First-principles data

One NH3 molecule in hydrogenated amorphous SiCN with 21 atomic percent hydrogen (simulated as Si₄₆N₃₂C₂₆H₂₈) (at one cell's bottleneck, in a ring of 10 Si, 6 C and 4 N atoms, centred 1.79 Å from the nearest atom of the undisturbed glass, closest contact H to N 1.85 Å) was studied in PBE0-D3(BJ) on r2SCAN+rVV10 geometries (remark: not checked against measurements; the glass is a bond-switching model; for the intact gas, which may also react with the glass; counted from a lower form of the glass), where its migration energy E_m (deepest site to the peak of the lowest-barrier path across the glass) equals 2.22 eV.
Within rev-vdW-DF2 on r2SCAN+rVV10 geometries, one Ne atom in TiSi₂O₆ (amorphous) (at one cell's bottleneck, in a ring of 3 Ti, 4 Si and 7 O atoms, centred 2.22 Å from the nearest atom of the undisturbed glass, closest contact Ne to O 2.40 Å) (remark: not checked against measurements; a learned potential made the glass; counted from a lower form of the glass) is found to have a migration energy E_m (deepest site to the peak of the lowest-barrier path across the glass) of 0.65 eV.
Within r2SCAN+rVV10, one Ne atom in amorphous ZnSnO3 (at one cell's bottleneck, in a ring of 2 Sn, 4 Zn and 6 O atoms, centred 1.44 Å from the nearest atom of the undisturbed glass, closest contact Ne to O 2.18 Å) (remark: not checked against measurements; a learned potential made the glass; bonds of the glass change; the energy may include a settling of the glass) is found to have a migration energy E_m (deepest site to the peak of the lowest-barrier path across the glass) of 2.31 eV.
One N2 molecule in Nb₂O₅ (amorphous) was studied in r2SCAN+rVV10 (remark: not checked against measurements; a learned potential made the glass; in some cells a lower path may be missing, or the energy may include a settling of the glass), where its median diffusion barrier over 5 cells (highest point on the lowest-barrier path through the glass, relative to the lowest-energy site) equals 2.20 eV and its ZPE-corrected diffusion barrier (highest point on the lowest-barrier path through the glass, relative to the most stable site, median of 5 cells) equals 2.23 eV.